DFT results

When ordered Mg0.75Cd0.25Po [No. 121] is calculated with DFT-HSE06, the calculated minimum direct band gap is 1.45 eV. We ran DFT-HSE06 on Sc2(CHN2)(CH2O2N)(OH)2F2 [P1] and found that its E_form is -1.63 eV/atom. When the (211) Be3CrN4 surface [No. 215] (spin polarisation off) is calculated with DFT-r2SCAN (remark: may be polar), the specific surface energy is 2.30 J m-2. When VOF [No. 62] is calculated with r2SCAN+U, the mean atomic volume is 12.1 Å3/atom. We ran DFT-r2SCAN on LaCu2Be2C [I4/mmm] and found that its mean atomic volume is 13.8 Å3/atom. We ran r2SCAN's bands fitted to HSE06's (with spin-orbit coupling) on Li3Zr4Ni4In3Sn [No. 160] (temperature: 300, bands: hse06, carriers: electrons, doping: 19) and found that its HSE06+SOC band gap of the bands used is 0.74 eV. When Fe2Pt2O7 [No. 2] is calculated with r2SCAN+U, the mean atomic volume is 10.9 Å3/atom. We ran HSE06+D3 on Pb2Bi2Te3Se2 [No. 164] and found that its calculated electronic band gap is 0.58 eV.